Calculated properties

| compound | system | method | remark | result |
|---|---|---|---|---|
| bare monoclinic HfO2(-111) | reaction HfCp(NMe2)3 → Hf(C5H5)(NMe2)2* + NMe2* (dissociative adsorption), 1.31 nm² cell | rev-vdW-DF2//r2SCAN+rVV10 | r2SCAN+rVV10 missed its lab check on barriers; a higher saddle may lie on the way; the saddle covers only a later part of the step; the saddle covers only part of the step; the saddle may be that of another motion | reverse barrier height E_b,rev 0.81 eV |
| a Ge dangling bond (backed by two Si and one Ge) near the interface of SiO2 on relaxed Si0.5Ge0.5(001) | 0.5 Å into the Si0.5Ge0.5 from interface 2, total charge 0, reaction: Ge-H + HCl → Ge-Cl + H2 | r2SCAN+rVV10 | one path at one site in one model; not checked against measurements | back-reaction barrier, E_b,rev 1.11 eV |
| regular C–O bond in the interfacial region of SiO2 on 4H-SiC(1-100) | 0.4 Å into the amorphous SiO2 from interface 1, total charge 0, reaction: C-O + H2O → C-OH + H-O | RPBE | one path at one site in one model; may include a change elsewhere in the stack; the products have a lower arrangement; not checked against measurements | back-reaction barrier, E_b,rev 1.32 eV |
| clean Si(001)-2×1 | reaction BH3(g) → BH2* + H* (dissociative adsorption; BH2 goes to the Ge atom and H to the Si atom) at neighbouring atoms of two dimers in one row (bare Si and bare Ge), 2.36 nm² cell | r2SCAN+rVV10 | this method missed its lab check on barriers; a higher saddle may lie on the way; the saddle covers only a later part of the step; the saddle covers only part of the step | reverse barrier height E_b,rev 0.38 eV |